Computed values

| compound | space group | measured | functional | result |
|---|---|---|---|---|
| Th2Mn2Ge2C | P42/nmc | - | DFT (r2SCAN) | density 8.51 g/cm³; energy above competing phases 214 meV/atom; cohesive energy 5.22 eV/atom; states at Fermi level 0.58 per eV per atom |
| CdI2-type VI2 | P-3m1 | density 5.25 g/cm³ (X-ray density), cohesive energy 3.4 eV per atom (heats of formation) | r²SCAN+rVV10 | density 5.28 g/cm³; energy above competing phases -164 meV/atom; cohesive energy 3.47 eV/atom |
| ThCr2Si2-type BaNi2As2 | - | - | DFT (r2SCAN) | density 6.68 g/cm³; energy above competing phases -7 meV/atom; cohesive energy 4.16 eV/atom; states at Fermi level 0.70 per eV per atom |
| Rb2AgAuSe2 | P2/m | - | DFT (r2SCAN) | density 5.43 g/cm³; cohesive energy 2.97 eV/atom |